First-principles data

CHGNet 0.3.0 (machine-learned potential) run on tetragonal Hf3ZrO8 (P-42m), +1.6% biaxial strain in the (001) plane finished: atomic volume = 11.7 A^3/atom
r2SCAN run on Au (I4/mmm) finished: C33 = 169.7 GPa, C44 = 33.20 GPa, polycrystalline Poisson's ratio ν (Hill average) = 0.437, polycrystalline longitudinal sound velocity = 3.140 km s⁻¹, v_t (polycrystal) = 1.049 km s⁻¹, Debye characteristic temperature from elastic data = 136.1 K; vs experiment: Au (phase not stated): Poisson's ratio = 0.42 (298 K, 99.8% purity), longitudinal speed of sound = 3.24 km/s (bulk (plate) velocity), transverse speed of sound = 1.2 km/s (hard drawn, isotropic), Debye temperature = 165 K (value at absolute zero)